Computed values

- Ti [P63/mmc], free-standing 2.9 nm thick (10-11) film, 26 atomic layers, both faces Ti-terminated and cut 0.37 Å above the next layer, 300 K, current along [1-210]: r2SCAN (remark: not checked against measurements; magnetic here, unlike the bulk, perhaps spuriously; functionals differ widely on its moments) ballistic conductance divided by width (G_b/W) 19.8 G₀/nm, Sharvin conductance per unit area 0.529 ×10¹⁵ S/m², Sharvin conductance per unit area relative to the bulk value 0.864, ratio of electrical conductivity to that of the bulk for a common constant relaxation time 0.794, G↑/(G↑ + G↓) in the ballistic limit (↑ = majority spin) 48 %
- PdSi [Pnma], isolated 1.23 nm thick (001) slab, 16 atomic layers, both faces Si-terminated and cut 0.73 Å above the next Pd layer, 300 K, current along [010]: PBEsol + non-self-consistent spin-orbit coupling on rescaled r2SCAN geometries (remark: not checked against measurements) ballistic conductance divided by width (G_b/W) 8.75 G₀/nm, Sharvin conductance per unit area 0.556 ×10¹⁵ S/m², Sharvin conductance per unit area relative to the bulk value 1.13, ratio of electrical conductivity to that of the bulk for a common constant relaxation time 0.736
- Al3Ru2 [I4/mmm], isolated 1.31 nm thick (110) slab, 6 atomic layers, 300 K, current along [1-1-1]: PBEsol on rescaled r2SCAN geometries (remark: not checked against measurements) ballistic conductance divided by width (G_b/W) 7.01 G₀/nm, Sharvin conductance per unit area 0.417 ×10¹⁵ S/m², Sharvin conductance per unit area relative to the bulk value 1.26, ratio of electrical conductivity to that of the bulk for a common constant relaxation time 0.894
- Al3Hf [I4/mmm], free-standing 0.81 nm thick (101) film, D022 structure, 9 atomic layers, both faces Al-terminated and cut 0.90 Å above the next Al layer, 300 K, current along [1-1-1]: PBEsol on rescaled r2SCAN geometries (remark: not checked against measurements; partly reconstructed from the ideal cut) Sharvin conductance per width G_Sh/W at a Fermi-level offset of -0.2 eV 4.51 G₀/nm, Sharvin conductance per width G_Sh/W at a Fermi-level offset of -0.1 eV 3.80 G₀/nm, Sharvin conductance per width G_Sh/W at a Fermi-level offset of +0.1 eV 3.43 G₀/nm, Sharvin conductance per width G_Sh/W at a Fermi-level offset of +0.2 eV 3.83 G₀/nm